Computed values

SrCaAl (P4/nmm); DFT (PBEsol); volume: 34.5 Å³ per atom
rhombohedral Tl₂MgCaCl₆ (R3̄); DFT (PBEsol); hole mass (harmonic mean over directions): 1.898 m_e; elastic constant C11: 44.96 GPa; elastic constant C12: 30.77 GPa; elastic constant C13: 19.84 GPa; elastic constant C33: 36.82 GPa
YRu2Ge2 (I4/mmm); LAK; formation energy: -0.70 eV per atom
CoSb2-type IrN₂; rVV10; calculated smallest direct gap: 1.022 eV
tetragonal BSi₂P (I4̄2d), P = 2 GPa; DD-r²SCANH; calculated smallest direct gap: 0.961 eV
Rb3Al2GaBi3H3 (R3), +3% uniaxial strain along [1-100]; DSH; calculated smallest direct gap: 0.849 eV
monoclinic LaY₃PSbBi₂ (Pm); HSE06 hybrid DFT; density of states within about 0.4 eV of the Fermi level: 0.115 states/eV per atom; energy of mixing from La4PSbBi2 and Y4PSbBi2 in the P2/m structure: 5.697 meV/atom
tetragonal PbMgC₄N₄S₄ (I4̄); TM; mean electron effective mass: 1.60 electron masses
rhombohedral ZnSrO₂ (R3̄m); DFT (PBEsol) (remark: doubtful); hole mass (harmonic mean over directions): 1.159 m_e
monoclinic ordered SnMnS₁.₅Te₀.₅ (Pm); DFT-LDA; net magnetic moment: 0.00 μB per atom
rhombohedral Zn₄BeSSe₄ (R3m); HSE06 hybrid DFT; formation energy: -0.88 eV per atom
LaScCu2O2Te2 (P4mm); HSE06 hybrid DFT (remark: doubtful); hole mass (harmonic mean over directions): 0.443 m_e
monoclinic InCuSrSe₃ (P2₁/m); r2SCAN meta-GGA (remark: without LO-TO splitting); highest zone-center phonon frequency: 201 cm⁻¹
monoclinic Zn₂HgCd₃Se₆ (Cm); HSE06 hybrid DFT; formation energy: -0.72 eV per atom
rhombohedral Na₃K₃SbAs₂H₃ (R3); DFT (PBEsol); bulk modulus: 16 GPa
MgNb2Ni3 (P4/mmm); HSE06 hybrid DFT; formation energy: -0.10 eV per atom